Calculated properties

Compound	Space group	System	Functional	Remark	Result
Ge9Si5	Imm2, No. 44	P atom occupying a Ge lattice site (site 1 of 9), 1 in 18	HSE06 hybrid DFT	-	computed largest eigenvalue gap in the neighborhood of the Fermi level 0.638 eV; computed E_LUMO − E_HOMO 0.000 eV
Cr2Pd9Sb	P4/mmm, No. 123	neutral interstitial C atom, 24-atom cell, from the pure elements	revTPSS	doubtful: it includes the strain energy of another functional's geometry	formation energy 1.41 eV
VMnRuCo	F-43m, No. 216	Cu atom occupying a Mn lattice site, 1 in 8	r2SCAN meta-GGA	-	mean density of states in a window of roughly ±0.4 eV centred on E_F 0.586 states/eV per atom; spin polarization around the Fermi energy 38.34 %; largest atomic spin magnetic moment 3.570 μB
hexagonal perovskite RbCoCl3	P63/mmc	(11-20) surface, 13.8 Å film	HISS	doubtful: this k-mesh is coarse for a metal	CBM depth below vacuum 2.91 eV
Zn2Ge3O8	-	(100) film, about 10 Å thick (on the ordered crystal's own axes), with Mg for the outermost Zn	HSE06 hybrid DFT	-	computed min. direct gap 4.529 eV
Mg2Mo3O8	P63mc	Bi substituting for Mg (6-fold site), 1 in 4	HSE06 hybrid DFT	doubtful: this method may have relaxed the cell to another structure than the given one	computed largest eigenvalue gap in the neighborhood of the Fermi level 1.252 eV; computed E_LUMO − E_HOMO 0.000 eV
SbTeCl	P3m1, No. 156	sheet, 1 layer	HSE06+D3(BJ)	-	computed band gap 2.17 eV
KTiPSe5	C2/m, No. 12	-	HSE06 hybrid DFT	-	shortest nearest-neighbor distance 2.149 Å
Cs2SrMnBr6	P-3m1, No. 164	neutral Sr self-interstitial, 30-atom cell	r2SCAN meta-GGA	doubtful: the moment doesn't fit the electron count, so bands are partly filled on this k-mesh	net spin magnetisation per cell 13.25 μB; largest atomic spin magnetic moment 4.371 μB
lithium azide	R-3m, No. 166	(11-20) surface, 8.1 Å film	DFT (PBEsol)	-	γ_surf 0.17 J m-2
Ru2PtGa3	P4/mmm	(110) surface, 8.6 Å film	HSE06 hybrid DFT	-	work function φ 4.96 eV
IrSnS4	C2/m, No. 12	sheet, 4 layers	r2SCAN+D3(BJ)	-	mean nearest-neighbor separation 2.390 Å; distance between the outermost atomic planes 18.97 Å; average spacing between neighboring layers 5.407 Å
FeCu4Pd4	I4/mmm, No. 139	-	SevenNet-0 (machine-learned potential)	-	volume per atom 13.4 Å3/atom
Ti2Rh	I4/mmm	Ag substituting for Rh, 1 in 9	r2SCAN meta-GGA	-	mean density of states in a window of roughly ±0.4 eV centred on E_F 0.597 states/eV per atom
K2H6CoP2O8	C2/m, No. 12	-	HSE06 hybrid DFT	-	computed largest eigenvalue gap in the neighborhood of the Fermi level 4.882 eV; computed E_LUMO − E_HOMO 4.882 eV; largest atomic spin magnetic moment 2.724 μB
LaAgSeTe	R-3m	(11-20) surface, 4.7 Å film	DFT (PBEsol)	-	CBM depth below vacuum 3.28 eV